{"compound": "BiCuS₂(100) (Pnma)/Te(10-10) (P3₁21) heterostructure", "method": "r²SCAN+rVV10 with HSE06 band edges", "remark": "this method missed its lab check", "CBO (BiCuS₂ − Te) [eV]": 0.40}
{"compound": "P21/c La2Si2O7(011) on R3c BiAlO3(11-20)", "method": "r²SCAN+rVV10 with HSE06 band edges", "CBO (La₂Si₂O₇ − BiAlO₃) [eV]": 2.63}
{"compound": "Si₃Ge(110) (P-4m2) [diamond structure (100)]/BiI₃(0001) (R-3) heterostructure", "method": "r²SCAN+rVV10 with HSE06 band edges", "remark": "this method missed its lab check", "CBO (Si₃Ge − BiI₃) [eV]": 0.55}
{"compound": "PbS(111) (Fm-3m)/Mg₃BN₃(10-10) (P6₃/mmc) heterostructure", "method": "r²SCAN+rVV10 with HSE06 band edges", "remark": "this method missed its lab check", "CBO (PbS − Mg₃BN₃) [eV]": -1.52}
{"compound": "PbSe(110) (Fm-3m)/CaCN₂(01-12) (R-3m) heterostructure", "method": "r²SCAN+rVV10 with HSE06 band edges", "remark": "this method missed its lab check", "CBO (PbSe − CaCN₂) [eV]": -3.43}
{"compound": "C2/c Bi2Ti4O11(100) on R-3m Bi2Te2S(0001)", "method": "r²SCAN+rVV10 with HSE06 band edges", "remark": "this method missed its lab check", "CBO (Bi₂Ti₄O₁₁ − Bi₂Te₂S) [eV]": 1.97}
{"compound": "AlSb(110) (F-43m)/Ba₂BiSbO₆(10-14) (R-3) heterostructure", "method": "r²SCAN+rVV10 with HSE06 band edges", "remark": "this method missed its lab check", "CBO (AlSb − Ba₂BiSbO₆) [eV]": 0.45}
{"compound": "P3121 BiPO4(0001) on I4/mmm XeF2(110)", "method": "r²SCAN+rVV10 with HSE06 band edges", "CBO (BiPO₄ − XeF₂) [eV]": 1.94}
{"compound": "PbSe(100) (Fm-3m)/CoO(100) (Fm-3m) heterostructure", "method": "r²SCAN+rVV10 with HSE06 band edges", "remark": "this method missed its lab check", "CBO (PbSe − CoO) [eV]": -2.85}
{"compound": "InGaO₃(11-20) (P6₃/mmc)/PdSe₂(001) (Pbca) heterostructure", "method": "r²SCAN+rVV10 with HSE06 band edges", "remark": "this method missed its lab check", "CBO (InGaO₃ − PdSe₂) [eV]": 1.02}
{"compound": "Bi₂O₂Te(103) (I4/mmm)/Sb₂Se₃(101) (Pnma) heterostructure", "method": "r²SCAN+rVV10 with HSE06 band edges", "CBO (Bi₂O₂Te − Sb₂Se₃) [eV]": -0.89}
{"compound": "InGaAs₂(001) (P-4m2) [zincblende (100)]/BiS₂(10-1) (C2/m) heterostructure", "method": "r²SCAN+rVV10 with HSE06 band edges", "remark": "this method missed its lab check", "CBO (InGaAs₂ − BiS₂) [eV]": 0.10}
{"compound": "Cmc21 Mg2PN3(100) on Fm-3m PbSe(110)", "method": "r²SCAN+rVV10 with HSE06 band edges", "remark": "this method missed its lab check", "CBO (Mg₂PN₃ − PbSe) [eV]": 4.10}
{"compound": "BaH₂(011) (Pnma)/Ba₃As₂O₈(01-15) (R-3m) heterostructure", "method": "r²SCAN+rVV10 with HSE06 band edges", "remark": "this method missed its lab check", "CBO (BaH₂ − Ba₃As₂O₈) [eV]": -0.01}
{"compound": "PdSe₂(001) (Pbca)/Al₂O₃(100) (C2/m) heterostructure", "method": "r²SCAN+rVV10 with HSE06 band edges", "CBO (PdSe₂ − Al₂O₃) [eV]": -3.26}
{"compound": "AlInP₂(100) (P-4m2) [zincblende (110)]/Au₂O₃(110) (Fdd2) heterostructure", "method": "r²SCAN+rVV10 with HSE06 band edges", "remark": "this method missed its lab check", "CBO (AlInP₂ − Au₂O₃) [eV]": -0.19}
{"compound": "SrZrO₃(010) (Pnma)/PbS(100) (Fm-3m) heterostructure", "method": "r²SCAN+rVV10 with HSE06 band edges", "remark": "this method missed its lab check", "CBO (SrZrO₃ − PbS) [eV]": 2.02}
{"compound": "I-42d MgGeP2(001) on I-42d ZnSnP2(100)", "method": "r²SCAN+rVV10 with dielectric-dependent hybrid r²SCAN band edges", "remark": "not checked against measurements", "CBO (MgGeP₂ − ZnSnP₂) [eV]": 0.10}
{"compound": "PbTe(111) (Fm-3m)/ZnS(0001)A (P6₃mc) [4H polytype] heterostructure", "method": "r²SCAN+rVV10 with HSE06 band edges", "remark": "this method missed its lab check", "CBO (PbTe − ZnS) [eV]": -1.19}
{"compound": "Bi₂O₃(11-1) (P2₁/c)/YOF(0001) (R-3m) heterostructure", "method": "r²SCAN+rVV10 with HSE06 band edges", "remark": "this method missed its lab check", "CBO (Bi₂O₃ − YOF) [eV]": -2.39}
{"compound": "Na₂S₅(011) (Pnma)/Bi₂O₃(010) (P2₁/c) heterostructure", "method": "r²SCAN+rVV10 with HSE06 band edges", "remark": "this method missed its lab check", "CBO (Na₂S₅ − Bi₂O₃) [eV]": 0.38}
{"compound": "F-43m TiPtGe(110) on Pm-3m CsPbBr3(110)", "method": "r²SCAN+rVV10 with HSE06 band edges", "remark": "this method missed its lab check", "CBO (TiPtGe − CsPbBr₃) [eV]": 0.27}
{"compound": "BiPO₄(0001) (P3₁21)/RbLuSe₂(0001) (R-3m) heterostructure", "method": "r²SCAN+rVV10 with HSE06 band edges", "CBO (BiPO₄ − RbLuSe₂) [eV]": -0.48}
{"compound": "PbSe(111) (Fm-3m)/SrGeO₃(10-1) (C2/c) heterostructure", "method": "r²SCAN+rVV10 with HSE06 band edges", "remark": "this method missed its lab check", "CBO (PbSe − SrGeO₃) [eV]": -1.34}